| formula | case | functional | remark | ²H quadrupole coupling C_Q (eQV_zz/h) [MHz] | ηQ |
|---|---|---|---|---|---|
| amorphous phase of InGaZnO4 (3 K/ps quench) | H atom (of a hydroxyl; nearest O at 0.984 and 1.66 Å; its O has Zn at 1.95 Å (which has 4 O), In at 2.17 Å (4 O)) at interstitial H (charge -1; as a hydroxyl; nearest metals Ga at 2.5 Å, Zn at 2.5 Å, In at 2.6 Å, In at 2.6 Å and Zn at 3.3 Å) | HSE06 on r2SCAN geometries | such values missed their lab check, which had only other elements; a learned potential made the glass; it may ionize in a larger cell; metals trap two of the electrons, and in HSE06 such forms are almost never as stable as charge +1 | 0.230 | 0.04 |